Simulation summary

[MACE-MPA-0 (machine-learned potential)] CdPtAgGa [F-43m]: average volume per atom = 17.4 Å^3/atom